Simulation summary

At the r2SCAN+rVV10 level, BiSeI (P2_1/m, No. 11) shows a m_e* of 0.28 m0.
According to r2SCAN, UO2(IO3)2 (P21/c) has a m_e* of 18.00 m0.
According to r2SCAN, TlFe2Se2 (Cmcm) has a m_e* of 2.40 m0.
At the r2SCAN+U+rVV10 level, Co(OH)F (R3m, No. 160) shows a m_e* of 0.78 m0.
At the r2SCAN level, ScIn(PO4)2 (I-4m2, No. 119) shows a m_e* of 0.56 m0.
According to r2SCAN+rVV10, NpI2F (R3m, No. 160) has a m_e* of 7.50 m0.
At the r2SCAN level, K2AgRhF6 (Fm-3m, No. 225) shows a m_e* of 1.00 m0.
At the r2SCAN+rVV10 level, Cs2Na2NpSe4 (C2/m, No. 12) shows a m_e* of 11.00 m0.
At the r2SCAN+U level, Ba2CrO3F (P4/nmm, No. 129) shows a m_e* of 12.00 m0.
At the r2SCAN+rVV10 level, C20H14MnO10 (P-1, No. 2) shows a m_e* of 6.70 m0.
According to r2SCAN, half-Heusler ScPtSb has a m_e* of 1.10 m0.
At the r2SCAN+rVV10 level, CsYPuBr6 (P-31c, No. 163) shows a m_e* of 8.50 m0.
At the r2SCAN+U level, CaMn4O8 (C2/m, No. 12) shows a m_e* of 1.90 m0.
According to r2SCAN+rVV10, AgF2 (Immm, No. 71) has a m_e* of 3.40 m0.
According to r2SCAN, palmierite-type Sr3V2O8 has a m_e* of 2.60 m0.
At the r2SCAN level, K2Zn5P4 (Cmcm) shows a m_e* of 0.25 m0.
According to r2SCAN+U, ZnMn(CO3)2 (R-3, No. 148) has a m_e* of 1.10 m0.
At the r2SCAN+U level, Ni2GaSbO6 (R3, No. 146) shows a m_e* of 0.33 m0.
According to r2SCAN+rVV10, LaPdBr (P-3m1, No. 164) has a m_e* of 5.90 m0.
At the r2SCAN+rVV10 level, K3SnTe3 (P2_1/c, No. 14) shows a m_e* of 1.10 m0.
At the r2SCAN+U level, Rb2Mn3O4 (C2/c, No. 15) shows a m_e* of 0.42 m0.
At the r2SCAN level, SrZn2P2 (P-3m1) shows a m_e* of 0.34 m0.
At the r2SCAN+rVV10 level, Na2HgSiS4 (I-4, No. 82) shows a m_e* of 0.37 m0.
According to r2SCAN+U, V2SiO4 (Pnma, No. 62) has a m_e* of 0.51 m0.